Calculated properties

Task: estimate the harmonic transition-state theory on r2SCAN+rVV10//rev-vdW-DF2 result for the reaction BC* → B* + C* on Ni/Si-terminated NiSi(111) (remark: the same calculation in rev-vdW-DF2 missed its lab check on barriers; the surface itself rearranges).
Answer: lg(k_rev/s⁻¹) at 300 °C, site-normalised, unit coverages 0.9

Task: estimate the r²SCAN result for ThCr2Si2-type BaRh2As2 in I4/mmm (structure optimized with r2SCAN).
Answer: ρ₀λ product along a (constant mean free path approximation) 13.6 ×10⁻¹⁶ Ω m², ρ₀λ product along c (constant mean free path approximation) 17.3 ×10⁻¹⁶ Ω m² and ρλ (constant λ, from direction-averaged σ) 14.6 ×10⁻¹⁶ Ω m²

Task: estimate the r2SCAN-D4//PBE0-D3(BJ) result for the gas-phase reaction SiBr(CH3)3 → Si(CH2)(CH3)2 + HBr (remark: the same calculation in ωB97M-V missed its lab check on main-group barriers; the saddle lies below the separated products).
Answer: transition-state enthalpy relative to reactants at 298 K, one step 282.5 kJ/mol

Q: What does optB88-vdW//rev-vdW-DF2 give for a MeC(NMe)2 adsorbate layer on Ru(10-15) (1.35 nm² cell, Me-amd: N,N'-dimethylacetamidinate) (remark: not checked against measurements; at best metastable in rev-vdW-DF2; a forced packing, past saturation)?
A: The ΔEf per adsorbate at θ = 5.9 nm⁻² (ref. CH4(g), NH3(g), H2(g)) is 4.93 eV.

Q: What does PBEsol on r2SCAN geometries give for the γ-line for a rigid shift of 1/3[-12-10] on the (10-10) plane of Os in P63/mmc (2% biaxial tensile strain in the plane) (remark: not checked against measurements; the true top may lie between two points)?
A: The unstable stacking-fault energy, also relaxed sideways is 1600 mJ/m².

Task: estimate the HSE result for a vacancy of Ga in zinc-blende GaP in F-43m (charge -2, spin 1/2, about C3v symmetry, nucleus: Ga with 4 P at 2.32 to 2.39 Å, 4.48 Å from the atom with the most spin, mean of 6 alike).
Answer: Voronoi atomic spin population ρ -0.001 electrons

Q: What does GGA-PBEsol give for W_5 cluster on the clean Ti-terminated TiN(111) surface (energetically best arrangement flat on the substrate) (remark: includes a change of the slab's own moment; the slab's magnetism may be an artefact)?
A: The r_min(W-W) within the cluster is 2.36 Å, the d_min(Ti_surf) is 2.48 Å, the total Bader charge of the cluster is -2.80 e, the cluster net spin magnetic moment from Hirshfeld analysis is 0.0 μ_B and the binding energy of the cluster to the surface, relative to the free cluster in the same frozen geometry (positive if bound) is 18.70 eV.

Q: What does PBEsol ΔSCF on r2SCAN geometries give for Al on Zn's site in wurtzite ZnO in P63mc (charge +1, atom: Zn with 4 O at 1.95 to 2.05 Å, 3.2 Å from the defect) (remark: such values missed their lab check, which had only other elements)?
A: The Zn 2p binding energy shift with respect to the pristine bulk is 0.55 eV.

Task: estimate the r²SCAN result for an O atom (bonded to 1 In, 1 Ga and 2 Zn; 3.45 Å from the defect) at interstitial H (charge -1; as a hydroxyl; nearest metals Ga at 2.5 Å, Ga at 2.6 Å, Zn at 2.7 Å, Zn at 2.7 Å and Zn at 3.0 Å) in a-In–Ga–Zn–O with cation ratio In:Ga:Zn = 2:1:2 (remark: not checked against measurements; a learned potential made the glass; it may ionize in a larger cell; metals trap two of the electrons, and in HSE06 such forms are almost never as stable as charge +1; includes a lasting rearrangement of the glass; without the cell's charged background, about 0.2 eV higher per unit of positive charge; with the core hole its sign may differ).
Answer: initial-state oxygen 1s core-electron binding energy minus its mean value in the film without defects 0.18 eV and initial-state O 1s core-level binding energy shift relative to the same atom in the defect-free structure -0.29 eV

Task: estimate the RPBE//rev-vdW-DF2 result for Si2H6* dissociation to SiH3SiH2* + H* on Cl/Rh(111) with 6.0 Cl atoms/nm² (lateral cell area: 1.01 nm²) (remark: a bond is so stretched that an adsorbate may be little more than its pieces; an adsorbed state may be short-lived; the saddle has no imaginary mode on a rigid slab; the saddle is mainly another motion than the bond's breaking).
Answer: activation barrier for the back reaction starting from separately adsorbed products 2.12 eV

Q: What does r2SCAN-D4//ωB97X-D3(BJ) give for gaseous As2H4 (name: diarsane) (remark: this method's mean absolute error is over its lab check's limit)?
A: The vertical IP is 8.96 eV.

Q: What does ωB97M-V//ωB97X-D3(BJ) give for the gas-phase dissociation GaMe2(NiPr2)⁻ → GaMe(NiPr2)⁻ + CH3 (remark: not checked against measurements; the ion is at best metastable)?
A: The reaction energy for dissociation at 0 K is 1.77 eV.

Task: estimate the B3LYP-D4/C-PCM with no outer waters result for the aqueous [Hg(C2H3O2)(H2O)3]⁺ ion (roughly trigonal bipyramidal, singlet, ligand bound by 2 carboxyl O; ligand, in any protonation state: acetate).
Answer: length of the shortest bond between Hg and a carboxyl O of the ligand 2.142 Å, longest Hg–O coordination bond length to a carboxyl donor atom 2.787 Å, shortest Hg–OH2 bond length 2.318 Å and longest Hg–water bond distance 2.399 Å

Q: What does HSE06 + Boltzmann transport with a constant mean free path give for La4Sb3 in I-43d (r2SCAN structure) (remark: the same calculation in r2SCAN missed its lab check; without dispersion, so weakly bound layers or chains may lie too far apart; the mean Hall coefficient's sign depends on the scattering that is assumed)?
A: The single-band carrier concentration at 295 K from the absolute value of the mean RH is 2.51 ×10²² cm⁻³ and the Hall mobility at 295 K divided by the mean free path in nm is 0.980 cm2/V·s.

Task: estimate the a collision-limit estimate on PBE0-D3(BJ) result for the gas-phase reaction GeCl3(dmae) → GeCl3 + dmae (dmae: 2-dimethylaminoethoxo) (remark: not checked against measurements).
Answer: maximum possible log10 k∞ at 200 °C, k∞ in s⁻¹ -16.2, maximum possible log10 k∞ at 300 °C, k∞ in s⁻¹ -9.7 and maximum possible log10 k∞ at 400 °C, k∞ in s⁻¹ -5.1

Q: What does DFT-LDA give for polar orthorhombic (Pca21) Hf0.5Zr0.5O2 with Ti on 6.25% of the cation sites ((001) film at +3% biaxial strain, one quasi-random Hf15Zr15Ti2O64 cell, single domain, axis 1 the long one and 3 along the polarization as counted from fluorite) (remark: not checked against measurements)?
A: The d33,f (clamped film, out-of-plane) is -7.48 pm/V.

Q: What does RPBE on rescaled r2SCAN geometries give for a single N atom inserted into amorphous Ta36Si14N50 (in one cell, at the most stable site, with nearby atoms Si 1.72, Ta 2.01, Ta 2.08, Ta 2.21 Å away, without zero-point energy) (remark: not checked against measurements; a learned potential made the glass)?
A: The solution energy per atom at the most stable site relative to N2 gas is -1.15 eV.

Q: What does r2SCAN-D4//ωB97X-D3(BJ) give for the gas-phase dissociative ionization e⁻ + IrH(chd) → IrH⁺ + chd + 2 e⁻ (chd: 1,3-cyclohexadiene) (remark: not checked against measurements)?
A: The reaction threshold energy from thermochemistry at 0 K is 12.08 eV.

Task: estimate the r2SCAN ΔSCF on r2SCAN+rVV10 geometries result for a C atom (in C2H4O; bonded to H, O and C, and to C of the surface) of reacted MeCHO (turned into C3H7O (with CH3 from the slab, on Si)) on α-cristobalite SiO2(101) with 2.4 OSiMe3 and 2.4 OH per nm² (coverage 0.61 per nm²) (remark: its lab check passed, but had no case like this; one of several forms of this termination; other products may be lower).
Answer: BE(C 1s) relative to E_vac of the surface prior to adsorption (single-line experimental calibration) 291.64 eV

Task: estimate the RPBE result for CH3 adsorbed on the bare (111) facet of Ir (molecular adsorbate, areal density 0.98 nm⁻²).
Answer: minimum C-Ir distance between adsorbate C and surface Ir 2.14 Å

Task: estimate the HSE06 (relaxed in HSE06) result for fluorine substituting for oxygen in amorphous gallium zinc oxide with Ga:Zn = 5:1 (in place of an O atom that had three Ga nearest neighbors at 1.84, 1.92 and 1.96 Å) (remark: a learned potential made the glass; not checked against measurements; one site in one model).
Answer: energy change on filling the oxygen vacancy from ½F2 (charge 0 before and +1 after, Fermi level at the conduction band edge, negative if favourable) -4.27 eV and energy change on filling the oxygen vacancy from ½F2 (charge +2 before and +1 after, Fermi level at the conduction band edge, negative if favourable) -4.61 eV

Task: estimate the PBEsol (partly with r2SCAN force constants) + T-matrix and Boltzmann transport result for P replacing Ga in zinc blende GaAs (neutral defects at 1e20 cm⁻³) (remark: the same calculation in r2SCAN missed its lab check; from a small supercell, whose images affect the defect strongly; the force constants are rough).
Answer: phonon thermal conductivity at 300 K with the defect's mass mismatch but unchanged force constants 32.9 W/m-K and lattice thermal conductivity at 300 K with defect scattering from force-constant changes only 15.5 W/m-K

Task: estimate the RPBE on r2SCAN geometries result for substitutional Al on the Si site at a stacking fault on the (110) plane in MoSi2 in I4/mmm (R = 1/4[1-11]) (remark: not checked against measurements).
Answer: ΔE_seg (site adjacent to the fault plane, nearest position, negative = segregation favored) -0.113 eV

Q: What does PBEsol on r2SCAN geometries give for one impact of a neutral 8 eV He atom on clean W(100) surface (incident along the normal, on a line that passes 1.41 Å from W at the top and 1.74 Å from W at the top, slab at 0 K, at the moment of the greatest force on the projectile) (remark: not checked against measurements; one trajectory, not a mean)?
A: The potential energy V (zero for the slab at rest with the projectile far away) is 6.43 eV.

Task: estimate the RPBE//PBE0-D3(BJ) result for the gas-phase reaction CH3NCNCH3 → CH3NC + CH3N (remark: not checked against measurements).
Answer: enthalpy change for the reaction at 298 K 325.2 kJ/mol

Q: What does r2SCAN-D4/SMD//B3LYP-D4 give for the aqueous reaction CH3C(O)OOH + Si(OH)(PH2)(SiH3)2 → CH3COOH + Si(OH)(PH2)(SiH3)(OSiH3) (undissociated molecules at 1 mol/L in pure water, no explicit solvent) (remark: checked against only a few measurements)?
A: The Gibbs free energy change for the reaction at 25 °C is -506.5 kJ/mol.

Task: estimate the scalar-relativistic MP2 result for an isolated neutral Cr–Ag atom pair (collision treated classically, repulsive wall only, lowest state found, as a function of relative translational energy) (remark: not checked against measurements; less sure, as one determinant describes the pair poorly).
Answer: MTCS at 100 eV 4.05 Å², MTCS at 300 eV 2.50 Å², MTCS at 1000 eV 1.39 Å² and MTCS at 3000 eV 0.733 Å²

Task: estimate the r2SCAN-D4/SMD//B3LYP-D4 result for the aqueous cleavage of the Sn-O bond of Sn(CH3)(OH)2-OSn(OH)2CH3 (a cluster model of a tin-oxo resist) by HF2⁻ with NH4⁺ (3 additional explicit water molecules, 1 M preassociated etchant, incoming ligand binds to the metal first) (remark: this method missed its lab check; the metal has fewer neighbors than in many solids, so may react far more easily than its film; the metal may hold too few waters; ωB97M-V's barriers on metals are below measured ones; forms with a further bridge, which can be much lower, were left out).
Answer: Gibbs free energy barrier at 25 °C (largest rise from the reactants or any preceding minimum) 41.8 kJ/mol and lg(k/s⁻¹) per bond from Eyring theory at 25 °C and c(preassociated etchant) = 1 mol/L 5.5

Q: What does RPBE//r2SCAN+rVV10 give for the etch step (*GeH)(*Si)2SiH + H2O(g) → (*GeH)(*Si)SiH(OH) + *SiH (H2O breaking the Si-Si back bond) on (100) surface of Si0.5Ge0.5 in the 2×1 reconstruction with one H at each end of every dimer (reacting Si initially bonded to H (1.49 Å), Si (2.35 Å), Si (2.36 Å) and Ge (2.46 Å), breaking the 2.36 Å bond, cell area 1.22 nm²) (remark: not checked against measurements; one random arrangement of the alloy)?
A: The initial-state adsorption energy Ead (negative for binding) is 0.11 eV, the reaction energy from separated reactants to product is 0.27 eV and the product energy relative to the separated reactants at the best site found is 0.23 eV.

Task: estimate the r2SCAN+rVV10 with PBEsol's Born charges and ε∞ result for anatase TiO2:Mg,Ta (1 Mg and 2 Ta at Ti sites, 8-formula-unit cell) (minimum-energy arrangement among those tried, cell and ions relaxed to zero stress, Cm, a ≤ b along the undistorted anatase axes, single-domain state, fixed cell, 0 K) (remark: this method missed its lab check; the cell is polar, so this may be a frozen ferroelectric's response).
Answer: ⟨εs⟩ 53.3, static κ along the a axis 65.2, static εr along b 74.5 and static permittivity εc 20.2

Task: estimate the ωB97M-V/C-PCM//B3LYP-D4 result for the Si-Si cleavage reaction between F⁻(aq) and the Si(SiH3)2(OH)-SiH3 cluster model of silicon (extra explicit waters: 6, etchant: 1 M, mechanism: associative) (remark: this method missed its lab check; no saddle was found, so a constrained structure stands in for it).
Answer: G_rel of the second TS (Si–Si bond rupture, 25 °C, zero at the isolated reactants) 57.9 kJ/mol

Q: What does DFT-LDA give for a 5-layer stack of WS2 in AbA CaC BcB AbA BaB stacking (stacking sequence read from the bottom up, capital letters denote anions) (remark: not checked against measurements)?
A: The calculated Eg is 0.88 eV.